First-principles data

Q: What does transition-state theory on rev-vdW-DF2//r²SCAN+rVV10 give for RuO4 adsorbed on (2×1)-reconstructed Si(100) with each dimer capped by one OH and one H (OH groups all on the same side of the row) (1.18 nm² cell, gas at 10 Pa) (remark: not checked against measurements; a lower, reacted state exists; an electron probably moves on adsorption)?
A: The log10 of the equilibrium fractional coverage by the intact molecule, ignoring reactions (250 °C) is -6.0.

Q: What does transition-state theory on rev-vdW-DF2//r²SCAN+rVV10 give for bis(N,N'-diisopropylacetamidinato)cobalt adsorbed on a-SiO2 slab with 4.1 surface OH per nm² (1.45 nm² cell, gas at 10 Pa) (remark: not checked against measurements; one patch of a glass that a learned potential made; the slab has a lower form)?
A: The log10 of the equilibrium fractional coverage by the intact molecule, ignoring reactions (250 °C) is -4.9.